Calculated properties

r2SCAN run on hexagonal GdCdGa (space group P63/mmc, no. 194) finished: formation energy = -0.52 eV/atom
r2SCAN+SOC run on Sr2YScAg4Zn4 (space group C2/m), +1.12% shear strain between [001] and [010] finished: density of states within about 0.4 eV of the Fermi level = 0.709 states/eV per atom
PET-OMAD-S (machine-learned potential) run on cubic Sr2SnPtO6 (space group Fm-3m, no. 225) finished: volume = 12.8 Å³/atom
r2SCAN+D3(BJ) run on trigonal Bi5SbS4Te5 (space group P3m1, no. 156), ε_biax = +2% in the (0001) plane finished: volume = 30.9 Å³/atom
optB86b-vdW run on orthorhombic Li4FeN2 (space group Immm, no. 71) finished: computed band gap = 0.00 eV
r2SCAN run on hexagonal MgAuB4 (space group P6/mmm, no. 191) finished: formation energy = 0.25 eV/atom
r2SCAN run on La3Cu2Ge4 (space group C2/m), +1.2% uniaxial strain along [100] finished: lattice constant a = 11.50 Å, lattice constant b = 4.234 Å, lattice constant c = 8.458 Å, density = 6.818 g/cm³, mean distance to the nearest neighbour = 2.656 Å, shortest distance from La to its first shell of neighbours = 3.203 Å
MACE-MPA-0 (machine-learned potential) run on MgTiPt4Ga2 (space group Amm2) finished: formation energy = -0.77 eV/atom
r2SCAN run on rhombohedral Ti3NbC2N2 (space group R-3m, no. 166), at 6 GPa finished: volume = 9.9 Å³/atom
MACE-MPA-0 (machine-learned potential) run on trigonal Ni5Cu4Sn2Sb (space group P3m1, no. 156) finished: elastic constant C11 = 202.5 GPa, elastic constant C12 = 116.6 GPa, elastic constant C13 = 83.91 GPa, elastic constant C33 = 233.1 GPa, elastic constant C44 = 11.23 GPa
MACE-MPA-0 (machine-learned potential) run on tetragonal FePd3Ni12 (space group P4/mmm, no. 123) finished: volume = 11.9 Å³/atom
HSE06 run on Ca2Ti2SnO8 (space group C2/m), -1.5% uniaxial strain along [001] finished: computed smallest direct gap = 4.918 eV, hole mass (harmonic mean over directions) = 2.357 m_e, energy relative to the unstrained cell = 1.848 meV/atom, uniaxial stress, positive in tension = -3.038 GPa
PBEsol run on rhombohedral Ta6Al7 (space group R-3m, no. 166), -3% uniaxial strain parallel to [11-20] finished: density of states within about 0.4 eV of the Fermi level = 0.578 states/eV per atom, energy relative to the unstrained cell = 12.79 meV/atom, uniaxial stress, positive in tension = -8.869 GPa
PET-OMat-S (machine-learned potential) run on tetragonal SrCo6As2 (space group P4/mmm, no. 123) finished: formation energy = -0.22 eV/atom
PBEsol run on orthorhombic Pt5TiGe3 (space group Amm2, no. 38), at the lattice parameters of Pt5NiGe3 finished: density of states within about 0.2 eV of the Fermi level = 0.544 states/eV per atom
LDA+SOC run on rhombohedral La6UO12 (space group R-3, no. 148), ε_biax = +1.5% in the (0001) plane (remark: doubtful) finished: hole mass (harmonic mean over directions) = 3.876 m_e